We ran HSE06 hybrid DFT on the strontium zinc silicide Sr2ZnSi (Amm2, No. 38) and found that its B_0 is 33 GPa.

When intermetallic Nb5VMo2 (C2, No. 5) is calculated with r2SCAN meta-GGA, the density of states within about 0.2 eV of the Fermi energy is 1.005 states/eV per atom.

We ran r2SCAN meta-GGA on Sr2ScSbO6 (I4/m) (+0.8% biaxial strain in the (110) plane) and found that its lowest q = 0 optical phonon frequency ν_opt (minus sign if imaginary) is -44.61 cm-1, its direction-averaged optical dielectric constant is 3.902 and its direction-averaged n(0) is 1.975.

When Nb6SnBi (Pm-3) is calculated with MACE-MPA-0 (machine-learned potential), the Hill shear modulus is 84.16 GPa, the Young's modulus (Voigt–Reuss–Hill average) is 213.9 GPa, the elastic stiffness c11 is 279.5 GPa, the elastic stiffness c12 is 93.37 GPa, the elastic stiffness c44 is 78.68 GPa and the Poisson's ratio ν_H in the Hill approximation is 0.271.

We ran DFT (PBEsol) on ZrTiNbAu (Cmm2) and found that its volume per atom is 18.0 Å3/atom.

When W3Fe (Cmmm) is calculated with HSE06 hybrid DFT, the lowest q = 0 optical phonon frequency ν_opt (minus sign if imaginary) is 87.82 cm-1.

We ran PET-MAD-S 1.6 (machine-learned potential) on intermetallic IrRhZnGa (F-43m, No. 216) and found that its volume per atom is 13.5 Å3/atom.

When the nickel silicide Ni2Si3 (P6_3/mmc, No. 194) is calculated with r2SCAN meta-GGA (remark: without LO-TO splitting), the highest Γ-point phonon frequency is 385 cm-1.

When AsSCl (P2_1/m, No. 11) is calculated with SevenNet-0+D3(BJ) (machine-learned potential), the volume per atom is 23.4 Å3/atom.

We ran HSE06 hybrid DFT on NbTi2SiC4 (P3m1, No. 156) and found that its lowest q = 0 optical phonon frequency ν_opt (minus sign if imaginary) is 98.20 cm-1.

When Mg2SiTe4 (I-42m, No. 121) is calculated with HSE06 hybrid DFT, the theoretical band gap is 2.36 eV.

We ran DFT-LDA on intermetallic BaZnIn3 (I-4m2, No. 119) and found that its volume per atom is 26.0 Å3/atom.

We ran DFT-LDA on the rubidium mercury tin telluride Rb2HgSnTe4 (I-42m, No. 121) and found that its E_form is -0.56 eV atom⁻¹.

When the strontium calcium tin oxide Sr3CaSn2O8 (Pm, No. 6) is calculated with DFT (PBEsol), the electron effective mass m* is 0.36 m_0.

When intermetallic MgYAuCu (F-43m, No. 216) is calculated with PET-OMat-S (machine-learned potential), the E_form is -0.50 eV atom⁻¹.

When MnCo2Ge (Fm-3m) (at 2.5 GPa) is calculated with HSE06 hybrid DFT (remark: without LO-TO splitting), the highest Γ-point phonon frequency is 286 cm-1.